With HSE06+D3(BJ), we obtain for S at the O site near the interface of a-HfO2 on ML WS2 (z = 0.7 Å into a-HfO2 (z = 0 at interface 1), bonding neighbors: 2 Hf) (remark: one site in one model; a metastable level; not converged with the cell's size; this method missed its lab check) a transition level above valence band of monolayer WS2 (+2/+1) of 1.19 eV, a transition level below conduction band of monolayer WS2 (+2/+1) of 0.88 eV, a transition level above valence band of amorphous HfO2 (+2/+1) of 2.45 eV and a transition level below conduction band of amorphous HfO2 (+2/+1) of 3.10 eV.
Calculations on an ordered monolayer of the amine C6H7N (R-NH2 → RNH2*, R = phenyl) on bare Ru(10-10) substrate (coverage 3.49 molecules nm⁻², 2 per surface cell) with rev-vdW-DF2 (remark: not checked against measurements) yield a work function of the uncoated surface of 5.04 eV.
With LAK on r²SCAN geometries, we obtain for an O atom (bonded to 2 In, 1 Ga and 1 Zn; 2.90 Å from the defect) at an O vacancy holding one H (charge -1; as H on metal; the missing O was bonded to 1 In, 1 Ga and 2 Zn; nearest metals Ga at 1.7 Å, Zn at 1.9 Å, Zn at 1.9 Å, In at 2.6 Å and Ga at 3.2 Å) in amorphous In-Ga-Zn-O (In:Ga:Zn = 4:2:3) (remark: such values missed their lab check; a learned potential made the glass; metals trap two of the electrons, and in HSE06 such forms are almost never as stable as charge +1) a quadrupole coupling C_Q of ¹⁷O of -2.06 MHz.
With HISS, we obtain for a Ti vacancy defect in anatase titania (net magnetization 1 μB (q = -3), 0 μB (q = -4)) (remark: one charge is never the lowest (negative U); this method missed its lab check) a transition level above valence band (-3/-4) of 1.79 eV and a transition level below conduction band (-3/-4) of 2.67 eV.
Calculations on a defect pair of a Nb atom occupying a Hf lattice site and a Sn atom occupying a Hf lattice site in m-hafnia (charge 0, spin 1/2, about C1 symmetry, nucleus: Sn with 7 O at 2.03 to 2.36 Å, part of the defect, 3.4 Å from the atom with the most spin) with PBEsol on HSE06 geometries (remark: the isotropic part lacks core polarization) yield an isotropic ¹¹⁹Sn hyperfine coupling a of -3448 MHz and an axial ¹¹⁹Sn hyperfine coupling b (A∥ = a + 2b) of -10.4 MHz.
With r²SCAN, we obtain for a defect pair of a Ga atom occupying a Zr lattice site and a Ti atom occupying a Zr lattice site in monoclinic zirconium dioxide (P21/c, No. 14) (net charge -1 e) a Bader charge of Zr (one atom 2.9 Å from the defect's centre) of 2.66 e, a Bader charge of O (one atom 3.1 Å from the defect's centre, the lower in value of 2 sorts there) of -1.33 e, a Bader charge of O (one atom 3.1 Å from the defect's centre, the higher in value of 2 sorts there) of -1.24 e, a Bader charge of O (one atom 3.8 Å from the defect's centre, the lower in value of 2 sorts there) of -1.33 e, a Bader charge of O (one atom 3.8 Å from the defect's centre, the higher in value of 2 sorts there) of -1.27 e and a Bader charge of O (one atom 3.9 Å from the defect's centre) of -1.31 e.
Calculations on an O atom (bonded to 1 In and 2 Ga; 2.45 Å from the defect) at interstitial H (charge +1; as a hydroxyl; nearest metals Ga at 2.4 Å, Ga at 2.6 Å, Ga at 2.7 Å, In at 2.8 Å and In at 2.9 Å) in amorphous In-Ga oxide (In:Ga = 1:5) with LAK on r²SCAN geometries (remark: such values missed their lab check; a learned potential made the glass) yield a quadrupole coupling C_Q of ¹⁷O of 4.98 MHz.
Calculations on scandium trialuminide (Pm-3m, No. 221) (L12, (001)[100] shear, remaining stress components relaxed to zero) with RPBE yield a true shear stress (at 21% shear strain) of 8.28 GPa.
Calculations on a Ga atom (bonded to 4 O; 3.26 Å from the defect) at an O vacancy (charge 0; the missing O was bonded to 3 In and 1 Zn; nearest metals In at 1.8 Å, Zn at 2.1 Å, In at 2.3 Å, In at 2.3 Å and Ga at 3.3 Å) in amorphous In-Ga-Zn-O (In:Ga:Zn = 2:1:1) with HSE06 on r²SCAN geometries (remark: such values missed their lab check; a learned potential made the glass; the sign means little, as η is near 1) yield a quadrupole coupling C_Q of ⁷¹Ga of 16.2 MHz.
Calculations on a top Cu atom (originally bonded to 4 Cl) carrying 1 NMe2 (the surface has 1 Cl fewer) on CuCl2(001) (1.67 nm^2 surface supercell) with r²SCAN+rVV10 (remark: a lower magnetic state may exist) yield a Bader charge of the Cu atom of 0.98 e, a total Bader charge of the ligands of -0.24 e, an outward displacement of the Cu atom of 0.43 Å, a length of the Cu atom's shortest bond to the surface of 2.28 Å and a number of the Cu atom's remaining bonds to the surface of 3.
With PBEsol on HSE06 geometries, we obtain for a defect pair of a Zn atom occupying an Al lattice site and an Al vacancy defect in aluminum nitride (charge 0, spin 1, about Cs symmetry, nucleus: N with 2 Al at 1.85 Å and 1 Zn at 1.98 Å, 3.51 Å from the atom with the most spin) (remark: the ground state is unsure; may be spin-contaminated) an isotropic ¹⁴N hyperfine coupling a of -4.42 MHz, an axial ¹⁴N hyperfine coupling b (A∥ = a + 2b) of -11.1 MHz, a quadrupole coupling eQVzz/h of ¹⁴N of 5.87 MHz and a net spin on the atom (in its Voronoi cell) of -0.471 electrons.
With r²SCAN+rVV10//rev-vdW-DF2, we obtain for MoCp2Cl2 adsorbed on Mo(110) precovered with 11.4 O per nm² (cell cross-section 1.75 nm^2) (remark: the same calculation in rev-vdW-DF2 missed its lab check on clean surfaces; an adsorbed state may be short-lived; it may split as it lands; the layer has a lower arrangement that the search missed; it binds differently on the clean surface) a change in adsorption energy from the clean surface (positive if weaker) of 0.55 eV.